HSE06 predicts that HfLa2BaO6 [R3] (lattice fixed to that of SrLa2HfO6) has a theoretical smallest direct gap of 5.974 eV.
B1WC gives MgCaAsO4F [C2/c] a theoretical smallest direct gap of 5.973 eV.
GFN1-xTB (tight binding) gives B3N2As [I-4m2] (+2.25% uniaxial deformation along [110]) a theoretical smallest direct gap of 3.286 eV.
HISS gives ordered Ba0.5Sr0.5La2ZnO5 [I422] a theoretical smallest direct gap of 5.733 eV.
HSE06+D3 gives H2HgNCl [Pmma] (+0.5% uniaxial strain along [010]) a theoretical smallest direct gap of 3.976 eV.
HSE06 gives ordered Mg0.5Zn0.5S0.25Se0.75 [P3m1] (-2% uniaxial deformation along [11-20]) a theoretical smallest direct gap of 2.632 eV.
LDA predicts that AsFCl2 [Cm] (pressurized to 4.5 GPa) has a theoretical smallest direct gap of 2.820 eV.
Experiment gives CdSe (P63mc) a band gap of 1.7 eV (bulk). GGA-PBEsol predicts that cadmoselite (CdSe) has a theoretical smallest direct gap of 0.531 eV.